Computed values

α-Ge, defect pair of substitutional nitrogen and substitutional gallium (NGe–GaGe) by HSE06 hybrid DFT → complex binding energy (EF at the VBM, positive means attraction) 0.87 eV, complex binding energy (EF at midgap, positive means attraction) 0.80 eV, complex binding energy (EF at the CBM, positive means attraction) 0.26 eV, complex binding energy (neutral pair from neutral constituents, positive means attraction) 1.18 eV
hafnium zirconium nitride Hf₂ZrN in Cmmm, (010) surface plane, terminated by Hf over ZrN by r2SCAN meta-GGA → Hf surface-atom displacement along the outward normal, referenced to the slab center -0.03 Å
CdSnSbP in Cc, Sn on Cd's site by r2SCAN+rVV10 with HSE06 band edges (remark: further charges may be stable) → E(+2/+1) - E_VBM 0.56 eV, E_CBM - E(+2/+1) 0.03 eV
rubidium oxide RbO₃ in P2₁/c, (001) surface plane, terminated by O over O and Rb by r2SCAN meta-GGA → O surface-atom displacement along the outward normal, referenced to the slab center -0.18 Å